Within RPBE, hydrogen at the symmetric [-111] tilt boundary Σ13 (431) of bcc molybdenum (with 0.99 solute atoms per square nanometre) (remark: the same calculation in r2SCAN missed its lab check) is found to have a segregation energy from its most stable site in bulk Mo (negative if bound) (most stable site) of -0.73 eV.